Simulation summary

Compound	Space group	Case	Functional	Remark	Result
zinc blende GaAs	F-43m	Bi(Ga) center, lowest formation energy configuration for each q	DFT-r2SCAN	-	isotropic elastic dipole in charge state +1 with the Fermi level at the VBM (positive for lattice expansion) 10.2 eV
ferrite (Fe)	-	Hf(Fe) center	RPBE	this method missed its lab check	diagonal component of the isotropic elastic dipole tensor, P11 = P22 = P33 (positive for lattice expansion) 11.3 eV